* monoclinic Cl8Li2Pb3 [C2/m]: r2SCAN with spin–orbit coupling r²SCAN energy gap with spin-orbit interaction 3.25 eV
* monoclinic AlBr7Se [Pc]: r2SCAN with spin–orbit coupling r²SCAN energy gap with spin-orbit interaction 2.35 eV
* Cs2Tl2ZnF6 [C2/m]: r2SCAN with spin–orbit coupling r²SCAN energy gap with spin-orbit interaction 3.82 eV
* orthorhombic Cr3La2O12 [Fddd]: r2SCAN with spin–orbit coupling r²SCAN energy gap with spin-orbit interaction 2.53 eV
* monoclinic HgO7P2Pd [C2/c]: r2SCAN with spin–orbit coupling r²SCAN energy gap with spin-orbit interaction 1.69 eV
* Pb4Sn2Sb2O13 [Imm2]: r2SCAN with spin–orbit coupling r²SCAN energy gap with spin-orbit interaction 1.62 eV
* orthorhombic ClO4Tl [Pnma]: r2SCAN with spin–orbit coupling r²SCAN energy gap with spin-orbit interaction 5.07 eV
* triclinic H4KO5Sb [P-1]: r2SCAN with spin–orbit coupling r²SCAN energy gap with spin-orbit interaction 4.13 eV
* triclinic O5V2 [P-1]: r2SCAN with spin–orbit coupling r²SCAN energy gap with spin-orbit interaction 2.32 eV; vs measured: O5V2 (Pmmn): band gap = 2.2 eV (indirect)
* orthorhombic I4Na2Pb [Cmmm]: r2SCAN with spin–orbit coupling r²SCAN energy gap with spin-orbit interaction 2.56 eV
* triclinic AlLaO3 [P-1]: r2SCAN with spin–orbit coupling r²SCAN energy gap with spin-orbit interaction 5.01 eV; vs measured: AlLaO3 (amorphous): band gap = 5.6 eV
* monoclinic C6H8N4O2 [P2_1/c]: r2SCAN with spin–orbit coupling r²SCAN energy gap with spin-orbit interaction 0.61 eV